According to B3LYP-D4/C-PCM, the first transition state in the aqueous oxidation of the Si-Si bond of SiH(OH)-Si on an edge of a ten-atom cage cut from silicon and capped with H, as on a (100) face (a cluster model of silicon) by H2O2 with F⁻ (3 further explicit waters, etchant at 1 mol/L, its parts already together, multistep oxidation; at this point: Si-O forms and 2 H transfers) has a Si-Si distance (bond to the leaving group) of 2.359 Å, a magnitude of the imaginary frequency of 474 cm-1, a Si-O distance (forming bond) of 2.087 Å and an angle between the forming bond and the bond to the leaving group of 86 degrees.
At the B3LYP-D4/C-PCM level, the second intermediate in the aqueous cleavage of the Si-Si bond of SiF3-SiH2PH2 (a cluster model of phosphorus-doped silicon) by F⁻ (3 further explicit waters, etchant at 1 mol/L, associative path; at this point: adduct) shows a Si-Si distance (bond to the leaving group) of 2.391 Å, a Si-O distance (new bond) of 2.012 Å and an angle between the new bond and the bond to the leaving group of 90 degrees.
According to B3LYP-D4/C-PCM, the intermediate in the aqueous oxidation of the Si-Si bond of SiH2(NH2)-SiH3 (a cluster model of silicon-rich nitride) by peracetic acid (3 further explicit waters, etchant at 1 mol/L, multistep oxidation; at this point: adduct) has a Si-Si distance (bond to the leaving group) of 2.353 Å, a Si-O distance (new bond) of 1.842 Å and an angle between the new bond and the bond to the leaving group of 97 degrees.
At the B3LYP-D4/C-PCM level, the second transition state in the aqueous cleavage of the Si-Si bond of SiH(SiH3)2-SiH3 (a cluster model of silicon) by F⁻ (2 further explicit waters, etchant at 1 mol/L, associative path; at this point: Si-Si breaks) shows a Si-Si distance (bond to the leaving group) of 4.124 Å and a magnitude of the imaginary frequency of 60 cm-1.
At the B3LYP-D4/C-PCM level, intermediate, oxidation of Si-Si in SiH(SiH3)2-SiH3 by H2O2 (aq), cluster model of Si (6 further explicit waters, etchant at 1 mol/L, multistep oxidation; at this point: with the bond whole) shows a Si-Si distance (bond to the leaving group) of 2.364 Å.
At the B3LYP-D4/C-PCM level, aqueous-phase Si(OH)3-SiH2SiH3 (reactant state, dash marks the bond to be attacked) shows a Si-Si distance (bond to the leaving group) of 2.338 Å.
At the B3LYP-D4/C-PCM level, the first transition state in the aqueous oxidation of the Si-Si bond of Si(OH)3-SiH2CH3 (a cluster model of carbon-doped silicon) by H2O2 (3 further explicit waters, etchant at 1 mol/L, multistep oxidation; at this point: Si-O forms and 3 H transfers) shows a Si-Si distance (bond to the leaving group) of 2.365 Å, a magnitude of the imaginary frequency of 598 cm-1, a Si-O distance (forming bond) of 1.864 Å and an angle between the forming bond and the bond to the leaving group of 84 degrees.
At the B3LYP-D4/C-PCM level, the first transition state in the aqueous cleavage of the Si-Si bond of Si(OH)F-Si on an edge of a ten-atom cage cut from silicon and capped with H, as on a (100) face (a cluster model of silicon) by OH⁻ with N(CH3)4⁺ (3 further explicit waters, etchant at 1 mol/L, its parts already together, associative path; at this point: Si-O forms and 2 H transfers) shows a Si-Si distance (bond to the leaving group) of 2.355 Å, a magnitude of the imaginary frequency of 798 cm-1, a Si-O distance (forming bond) of 2.592 Å and an angle between the forming bond and the bond to the leaving group of 81 degrees.